Calculated properties

When polar orthorhombic (Pca2_1) Hf₀.₅Zr₀.₅O₂, Y on 6.25% of cation sites, Ti on 3.12% of cation sites, compensating O vacancies on 1.56% of O sites (stress-free cell, one SQS of composition Zr₁₅Hf₁₄Y₂TiO₆₃, uniform +P to -P reversal, polar ↔ spacer layers) is calculated with GGA-PBEsol (remark: the same calculation in r2SCAN+rVV10 missed its lab check; real films switch at far lower fields), the intrinsic coercive field for forward switching, from the steepest slope of the energy path is 9.2 MV/cm and the intrinsic coercive field for backward switching, from the steepest slope of the energy path is 7.9 MV/cm.
We ran GGA-PBEsol on polar Pca2₁ Hf₀.₅Zr₀.₅O₂ containing Y on 6.25% of cation sites together with compensating O-site vacancies on 1.56% of O sites (fully relaxed, one Hf₁₅Zr₁₅Y₂O₆₃ SQS, uniform switching through the tetragonal P4_2/nmc structure) (remark: the same calculation in r2SCAN+rVV10 missed its lab check; real films switch at far lower fields) and found that its intrinsic coercive field for forward switching, from the steepest slope of the energy path is 10.2 MV/cm and its intrinsic coercive field for backward switching, from the steepest slope of the energy path is 8.3 MV/cm.
We ran LDA on wurtzite-type AlN with calcium substituted on 16.7% and titanium on 16.7% of the cation sites (stress-free, single Al₃₂Ca₈Ti₈N₄₈ special quasirandom structure, collective polarization reversal through the hexagonal-BN-like intermediate) (remark: the same calculation in r2SCAN+rVV10 missed its lab check; real films switch at far lower fields) and found that its intrinsic coercive field for forward switching, from the steepest slope of the energy path is 17.8 MV/cm and its intrinsic coercive field for backward switching, from the steepest slope of the energy path is 15.6 MV/cm.
When HfO₂:(Gd,Ta) in the polar Pca2₁ phase, on 3.12% and 3.12% of cation sites respectively (zero stress, single Hf₃₀GdTaO₆₄ SQS, homogeneous polarization switching via Pbcm, O ions crossing the cation planes) is calculated with r²SCAN (remark: the same calculation in r2SCAN+rVV10 missed its lab check; real films switch at far lower fields), the intrinsic coercive field for forward switching, from the steepest slope of the energy path is 19.1 MV/cm and the intrinsic coercive field for backward switching, from the steepest slope of the energy path is 19.6 MV/cm.
We ran LDA on polar orthorhombic (Pca2_1) Hf₀.₅Zr₀.₅O₂, Al on 6.25% of cation sites, Ge on 3.12% of cation sites, compensating O vacancies on 1.56% of O sites (zero stress, single Zr₁₅Hf₁₄Al₂GeO₆₃ SQS, homogeneous polarization switching via Pbcm, O ions crossing the cation planes) (remark: the same calculation in r2SCAN+rVV10 missed its lab check; real films switch at far lower fields) and found that its intrinsic coercive field for forward switching, from the steepest slope of the energy path is 19.0 MV/cm and its intrinsic coercive field for backward switching, from the steepest slope of the energy path is 17.0 MV/cm.
When polar orthorhombic (Pca2_1) Hf₀.₅Zr₀.₅O₂, Gd on 3.12% of cation sites, Ga on 3.12% of cation sites, compensating O vacancies on 1.56% of O sites (stress-free cell, one SQS of composition Hf₁₅Zr₁₅GdGaO₆₃, uniform +P to -P reversal, polar ↔ spacer layers) is calculated with r2SCAN+rVV10 (remark: this method missed its lab check; real films switch at far lower fields), the intrinsic coercive field for forward switching, from the steepest slope of the energy path is 9.3 MV/cm and the intrinsic coercive field for backward switching, from the steepest slope of the energy path is 8.2 MV/cm.
When polar orthorhombic (Pca21) HfO2 ((101) film at 0% biaxial strain, uniform polarization reversal with the polar and spacer layers swapping roles) is calculated with GGA-PBEsol (remark: the same calculation in r2SCAN+rVV10 missed its lab check; real films switch at far lower fields), the intrinsic coercive field for forward switching, from the steepest slope of the energy path is 15.7 MV/cm and the intrinsic coercive field for backward switching, from the steepest slope of the energy path is 15.7 MV/cm.
When wurtzite-type AlN containing Ge at 12.5% of cation sites and charge-balancing cation vacancies at 4.17% of cation sites (stress-free, single Al₄₀Ge₆N₄₈ special quasirandom structure, collective polarization reversal through the hexagonal-BN-like intermediate) is calculated with GGA-PBEsol (remark: the same calculation in r2SCAN+rVV10 missed its lab check; real films switch at far lower fields), the intrinsic coercive field for forward switching, from the steepest slope of the energy path is 26.6 MV/cm and the intrinsic coercive field for backward switching, from the steepest slope of the energy path is 25.0 MV/cm.
When polar Pca2₁ ZrO₂ containing Mg on 3.12% of cation sites together with compensating O-site vacancies on 1.56% of O sites ((111) epitaxial film, biaxial strain of +2%, alloy modelled by one Zr₃₁MgO₆₃ SQS, spatially uniform switching via a tetragonal structure) is calculated with r²SCAN (remark: the same calculation in r2SCAN+rVV10 missed its lab check; real films switch at far lower fields), the intrinsic coercive field for forward switching, from the steepest slope of the energy path is 6.1 MV/cm and the intrinsic coercive field for backward switching, from the steepest slope of the energy path is 3.2 MV/cm.
When wurtzite AlN doped with 16.7% Gd on the cation sites (uniform switching path through layered-hexagonal, (0001) film, ε_biax = 0%, one quasirandom Al₄₀Gd₈N₄₈ cell) is calculated with GGA-PBEsol (remark: the same calculation in r2SCAN+rVV10 missed its lab check; real films switch at far lower fields), the intrinsic coercive field for forward switching, from the steepest slope of the energy path is 32.5 MV/cm and the intrinsic coercive field for backward switching, from the steepest slope of the energy path is 31.8 MV/cm.
When polar orthorhombic (Pca21) ZrO2 with Ge on 6.25% of the cation sites ((001) film at -3% biaxial strain, one quasi-random Zr30Ge2O64 cell, uniform polarization reversal with oxygen crossing the cation planes, through Pbcm) is calculated with LDA (remark: the same calculation in r2SCAN+rVV10 missed its lab check; real films switch at far lower fields), the intrinsic coercive field for forward switching, from the steepest slope of the energy path is 10.8 MV/cm and the intrinsic coercive field for backward switching, from the steepest slope of the energy path is 11.3 MV/cm.
We ran r2SCAN+rVV10 on wurtzite GaN with Mg on 2.08% of the cation sites and O on 2.08% of the anion sites (stress-free, one quasi-random Ga47MgN47O cell, uniform polarization reversal through the layered hexagonal structure) (remark: this method missed its lab check; real films switch at far lower fields) and found that its intrinsic coercive field for forward switching, from the steepest slope of the energy path is 40.2 MV/cm and its intrinsic coercive field for backward switching, from the steepest slope of the energy path is 40.1 MV/cm.
When polar orthorhombic (Pca21) HfO₂ with Te on 12.5% of the cation sites (zero stress, single Hf₂₈Te₄O₆₄ SQS, homogeneous polarization switching via Pbcm, O ions crossing the cation planes) is calculated with r2SCAN+rVV10 (remark: this method missed its lab check; real films switch at far lower fields), the intrinsic coercive field for forward switching, from the steepest slope of the energy path is 19.5 MV/cm and the intrinsic coercive field for backward switching, from the steepest slope of the energy path is 20.4 MV/cm.
When polar orthorhombic (Pca21) HfO2 with Si on 6.25% of the cation sites and uncompensated vacancies on 1.56% of the O sites (stress-free, one quasi-random Hf30Si2O63 cell, uniform polarization reversal with the polar and spacer layers swapping roles) is calculated with GGA-PBEsol (remark: the same calculation in r2SCAN+rVV10 missed its lab check; another path to the same state is lower; real films switch at far lower fields), the intrinsic coercive field for forward switching, from the steepest slope of the energy path is 12.8 MV/cm and the intrinsic coercive field for backward switching, from the steepest slope of the energy path is 9.0 MV/cm.
We ran r2SCAN+rVV10 on polar orthorhombic (Pca21) Hf0.5Zr0.5O2 with Y on 6.25% of the cation sites, Sc on 6.25% of the cation sites and compensating vacancies on 3.12% of the O sites (stress-free, one quasi-random Hf14Zr14Y2Sc2O62 cell, uniform polarization reversal with oxygen crossing the cation planes, through Pbcm) (remark: this method missed its lab check; the polar phase is strongly distorted; real films switch at far lower fields) and found that its intrinsic coercive field for forward switching, from the steepest slope of the energy path is 23.4 MV/cm and its intrinsic coercive field for backward switching, from the steepest slope of the energy path is 22.4 MV/cm.
We ran r²SCAN on wurtzite Al₀.₆₇Sc₀.₃₃N doped with 16.7% Ga on the cation sites (stress-free, single Al₂₄Sc₁₆Ga₈N₄₈ special quasirandom structure, collective polarization reversal through the hexagonal-BN-like intermediate) (remark: the same calculation in r2SCAN+rVV10 missed its lab check; real films switch at far lower fields) and found that its intrinsic coercive field for forward switching, from the steepest slope of the energy path is 16.4 MV/cm and its intrinsic coercive field for backward switching, from the steepest slope of the energy path is 16.4 MV/cm.
We ran GGA-PBEsol on wurtzite-type GaN with zinc substituted on 25% and zirconium on 25% of the cation sites (stress-free, single Ga₂₄Zn₁₂Zr₁₂N₄₈ special quasirandom structure, collective polarization reversal through the hexagonal-BN-like intermediate) (remark: the same calculation in r2SCAN+rVV10 missed its lab check; real films switch at far lower fields) and found that its intrinsic coercive field for forward switching, from the steepest slope of the energy path is 16.3 MV/cm and its intrinsic coercive field for backward switching, from the steepest slope of the energy path is 16.9 MV/cm.
We ran LDA on polar orthorhombic (Pca21) ZrO2 with Sc on 6.25% of the cation sites and compensating vacancies on 1.56% of the O sites ((111) film at +2% biaxial strain, one quasi-random Zr30Sc2O63 cell, uniform polarization reversal with oxygen crossing the cation planes, through Pbcm) (remark: the same calculation in r2SCAN+rVV10 missed its lab check; real films switch at far lower fields) and found that its intrinsic coercive field for forward switching, from the steepest slope of the energy path is 16.9 MV/cm and its intrinsic coercive field for backward switching, from the steepest slope of the energy path is 17.2 MV/cm.
We ran r2SCAN+rVV10 on polar orthorhombic (Pca21) Hf₀.₅Zr₀.₅O₂ with Ce on 6.25% of the cation sites ((001) epitaxial film, biaxial strain of +1%, alloy modelled by one Hf₁₅Zr₁₅Ce₂O₆₄ SQS, spatially uniform switching via a tetragonal structure) (remark: this method missed its lab check; the tetragonal structure is no minimum here, so the path may pass by others; real films switch at far lower fields) and found that its intrinsic coercive field for forward switching, from the steepest slope of the energy path is 11.8 MV/cm and its intrinsic coercive field for backward switching, from the steepest slope of the energy path is 11.7 MV/cm.
When polar Pca2₁ HfO₂ containing Ba on 3.12% of cation sites together with compensating O-site vacancies on 1.56% of O sites (film orientation (001), biaxial strain +1%, one Hf₃₁BaO₆₃ SQS, switching path: uniform, via Pbcm, oxygen through the cation planes) is calculated with GGA-PBEsol (remark: the same calculation in r2SCAN+rVV10 missed its lab check; real films switch at far lower fields), the intrinsic coercive field for forward switching, from the steepest slope of the energy path is 19.4 MV/cm and the intrinsic coercive field for backward switching, from the steepest slope of the energy path is 18.0 MV/cm.
We ran LDA on polar Pca2₁ Hf₀.₅Zr₀.₅O₂ containing Cr on 6.25% of cation sites together with compensating O-site vacancies on 1.56% of O sites (zero stress, single Hf₁₅Zr₁₅Cr₂O₆₃ SQS, homogeneous polarization switching via Pbcm, O ions crossing the cation planes) (remark: the same calculation in r2SCAN+rVV10 missed its lab check; real films switch at far lower fields) and found that its intrinsic coercive field for forward switching, from the steepest slope of the energy path is 20.5 MV/cm and its intrinsic coercive field for backward switching, from the steepest slope of the energy path is 17.4 MV/cm.
We ran GGA-PBEsol on wurtzite AlN with B on 8.33% of the cation sites, with the dopants filling whole columns along c (stress-free, Al44B4N48 cell, uniform polarization reversal through the layered hexagonal structure) (remark: the same calculation in r2SCAN+rVV10 missed its lab check; real films switch at far lower fields) and found that its intrinsic coercive field for forward switching, from the steepest slope of the energy path is 33.1 MV/cm and its intrinsic coercive field for backward switching, from the steepest slope of the energy path is 33.1 MV/cm.
When wurtzite AlN doped with 4.17% Er on the cation sites (stress-free, single Al₄₆Er₂N₄₈ special quasirandom structure, collective polarization reversal through the hexagonal-BN-like intermediate) is calculated with r²SCAN (remark: the same calculation in r2SCAN+rVV10 missed its lab check; real films switch at far lower fields), the intrinsic coercive field for forward switching, from the steepest slope of the energy path is 31.1 MV/cm and the intrinsic coercive field for backward switching, from the steepest slope of the energy path is 31.1 MV/cm.
When polar Pca2₁ ZrO₂ containing Sb on 12.5% of cation sites together with compensating O-site vacancies on 3.12% of O sites (stress-free cell, one SQS of composition Zr₂₈Sb₄O₆₂, uniform +P to -P reversal, polar ↔ spacer layers) is calculated with r2SCAN+rVV10 (remark: this method missed its lab check; real films switch at far lower fields), the intrinsic coercive field for forward switching, from the steepest slope of the energy path is 8.5 MV/cm and the intrinsic coercive field for backward switching, from the steepest slope of the energy path is 3.6 MV/cm.